Simulation summary

Q: What does r2SCAN meta-GGA give for tetragonal (P42/nmc) HfO₂ doped with 12.5 at.% Ti (cation basis) (polar-phase (111) in-plane lattice, ε∥ = -2%, this phase in its lowest-energy epitaxial orientation, single quasirandom Hf₂₈Ti₄O₆₄ supercell) (remark: the same calculation in r2SCAN+rVV10 missed its lab check; the tetragonal cell is distorted, and is tetragonal only on average; linear only in small fields; functionals disagree widely)?
A: The one third of the trace of the static dielectric tensor at fixed strain is 38.1, the out-of-plane static permittivity at fixed strain, fourfold axis about 55° from the film normal is 38.0, the smallest principal value of εr^S (static) is 18.5, the second-largest principal static permittivity at constant strain is 42.1 and the largest principal low-frequency dielectric constant, clamped (fixed strain) is 53.6.

Task: estimate the DFT (PBEsol) result for perovskite-phase BaSnO₃ (0% biaxially strained (110) film, C2/m structure, pseudo-cubic axes a ≤ b, single-domain fixed-strain response at 0 K) (remark: not checked against measurements; its symmetry isn't settled; the gap is narrow, which makes responses unsure).
Answer: mean static dielectric constant ε0 21.5, static dielectric constant perpendicular to the film 21.8, εa(0) 21.4, b-axis static dielectric constant 21.3 and c-axis static κ 21.6

Q: What does r2SCAN meta-GGA give for ZrO₂:Ca (3.12 cat%) in the monoclinic P21/c phase with compensating V_O on 1.56% of sites (polar-phase (001) in-plane lattice, ε∥ = -3%, this phase in its lowest-energy epitaxial orientation, single quasirandom Zr₃₁CaO₆₃ supercell) (remark: not checked against measurements)?
A: The one third of the trace of the static dielectric tensor at fixed strain is 18.6, the out-of-plane static dielectric constant (constant strain, long axis parallel to the film normal, twofold axis perpendicular to it) is 16.1, the mean optical dielectric constant is 4.82, the smallest principal value of εr^S (static) is 15.8, the second-largest principal static permittivity at constant strain is 19.6 and the largest principal low-frequency dielectric constant, clamped (fixed strain) is 20.5.

Task: estimate the DFT-LDA result for Sc/Nb co-doped tetragonal ZrO₂ (P42/nmc) with 12.5% Sc and 12.5% Nb on the cation sites (no applied stress, one SQS realization with cell contents Zr₂₄Sc₄Nb₄O₆₄) (remark: the same calculation in r2SCAN+rVV10 missed its lab check).
Answer: one third of the trace of the static dielectric tensor at fixed strain 40.3, smallest principal value of εr^S (static) 22.2, second-largest principal static permittivity at constant strain 46.0 and largest principal low-frequency dielectric constant, clamped (fixed strain) 52.6

Q: What does r2SCAN meta-GGA give for m-phase Hf₀.₅Zr₀.₅O₂ (P21/c), uncompensated V_O site fraction 3.12% (polar-phase (111) in-plane lattice, ε∥ = +2%, this phase in its lowest-energy epitaxial orientation, single quasirandom Hf₁₆Zr₁₆O₆₂ supercell) (remark: not checked against measurements)?
A: The one third of the trace of the static dielectric tensor at fixed strain is 20.4, the strain-clamped static relative permittivity normal to the film, long axis at about 55° and twofold axis at about 55° to the normal, which lies in the obtuse angle is 21.1, the mean optical dielectric constant is 5.29, the smallest principal value of εr^S (static) is 17.4, the second-largest principal static permittivity at constant strain is 21.5 and the largest principal low-frequency dielectric constant, clamped (fixed strain) is 22.3.

Q: What does r2SCAN+rVV10 with PBEsol's Born charges and ε∞ give for perovskite-phase CaTiO₃ ((111) film at 0% biaxial strain, space group Pnma, pseudocubic axes a ≤ b ≤ c, single domain at 0 K and fixed strain) (remark: this method missed its lab check; a very soft mode makes the permittivity uncertain normal to the film; functionals disagree over twofold along one direction; functionals disagree on whether it's polar; its symmetry isn't settled; r2SCAN+rVV10 overestimates undoped CaTiO3's permittivity)?
A: The mean static dielectric constant ε0 is 2720, the static dielectric constant perpendicular to the film is 660, the εa(0) is 255, the b-axis static dielectric constant is 3960 and the c-axis static κ is 3960.

Task: estimate the DFT (PBEsol) result for polar orthorhombic (Pca21) Hf0.5Zr0.5O2 with Al on 6.25% of the cation sites and compensating vacancies on 1.56% of the O sites ((001) film at -2% biaxial strain, one quasi-random Hf15Zr15Al2O63 cell) (remark: not checked against measurements).
Answer: one third of the trace of the static dielectric tensor at fixed strain 24.4, out-of-plane static relative permittivity of the film, strain-clamped 28.4, mean optical dielectric constant 5.23, long-axis (a) static dielectric constant, strain-clamped 20.4, constant-strain static dielectric constant, b-axis component 24.3 and static dielectric constant along the polar c axis at fixed strain 28.4

Q: What does DFT-LDA give for perovskite-phase LaScO₃ (-1% biaxially strained (001) film, P21/m structure, pseudo-cubic axes a ≤ b, single-domain fixed-strain response at 0 K) (remark: not checked against measurements)?
A: The mean static dielectric constant ε0 is 28.7, the static dielectric constant perpendicular to the film is 30.5, the εa(0) is 26.8, the b-axis static dielectric constant is 28.9 and the c-axis static κ is 30.5.